First-principles data

Q: What does ωB97M-V/SMD//B3LYP-D4 give for the aqueous oxidation of the Si-B bond of Si(OH)3-BH3⁻ (a cluster model of boron-doped silicon) by H2O2 (3 further explicit waters, etchant at 1 mol/L, an alternative to the lowest path found, multistep oxidation) (remark: this method missed its lab check)?
A: The Gibbs energy of activation at 25 °C taken as the largest increase from the reactants or any preceding minimum is 150.2 kJ/mol.

Task: estimate the DD-PBE0 on HSE06 geometries result for Sn_Hf–In_Hf in m-HfO2 (charge state 0, total spin 1/2, approximate point group C1) (remark: a lower, rearranged state exists).
Answer: net unpaired spin on all hafnium atoms combined -0.03 electrons, net unpaired spin on all indium atoms combined 0.00 electrons, net unpaired spin on all oxygen atoms combined 1.03 electrons and net unpaired spin on all tin atoms combined 0.00 electrons

Task: estimate the PBEsol on rescaled r2SCAN geometries result for the Al_Mo + H_i defect complex in cubic Mo in Im-3m, No. 229 (108-atom host supercell) (remark: not checked against measurements).
Answer: binding energy of the lowest-energy configuration found (positive = attractive) 0.102 eV

Q: What does r2SCAN+rVV10 give for the reaction In-O + NH3 → In-NH2 + H-O of one molecule with one In-O bond in amorphous-phase InGaZnO4 (at one 2.14 Å bond picked as typical, with the attacked In bonded to 6 O, and the leaving O to 1 Ga and 2 In at angles of 120° and 131° to the bond, before the molecule comes) (remark: a learned potential made the glass)?
A: The partial charge of the attacked indium from Bader analysis is 1.94 e and the Bader charge on the leaving O atom is -1.29 e.